Calculated properties

## YSc2Pd3 in P4/mmm, tetragonal
r2SCAN+SOC results
calculated bandgap: 0.00 eV

## CaZn in Pm-3m, (110) surface, 10.2 Å film
LDA results
workfunction: 3.25 eV